Computed values

K3ZnF6 in P-1; AM05; calculated electronic band gap 0.00 eV
AsK2Na in F-43m; MACE-MPA-0 (machine-learned potential); Hill shear modulus 7.52 GPa; modulus of elasticity (Hill average) 20.14 GPa; elastic stiffness c11 27.70 GPa; elastic stiffness c12 17.34 GPa; elastic stiffness c44 9.66 GPa; Poisson's ratio νH in the Hill approximation 0.339
AlHO3Sr2 in I4mm; r2SCAN; calculated minimum direct energy gap 4.919 eV
BaTiNiAs2 in I-4m2; r2SCAN; volume per atom 21.8 Å³ per atom
GeInSb2 in R-3m; PET-OMat-S (machine-learned potential); volume per atom 26.8 Å³ per atom
PdCu3 in Cmcm; PBEsol; resistivity ρ at 300 K 3.4 μΩ-cm
BeCdS4Zn2 in R3m; SevenNet-0 (machine-learned potential); Hill shear modulus 25.46 GPa; modulus of elasticity (Hill average) 67.88 GPa; elastic stiffness c11 101.9 GPa; elastic stiffness c12 51.03 GPa; elastic stiffness c13 44.33 GPa; elastic stiffness c33 129.2 GPa
AuCuPd4 in P4/mmm; HSE06; calculated electronic band gap 0.00 eV
Ga2AlAs3 in I-4m2, +2% biaxial strain in the (001) plane; DD-RSH-CAM; calculated electronic band gap 1.34 eV
LiPtIn2 in Fm-3m; vdW-DF; volume per atom 19.3 Å³ per atom
OsSi4Sb4 in P1; PET-OMAD-S (machine-learned potential); lowest q = 0 optical phonon frequency ν_opt (minus sign if imaginary) 96.23 1/cm
Ag2GaLuSe2Te2 in C2; PBEsol; volume per atom 28.9 Å³ per atom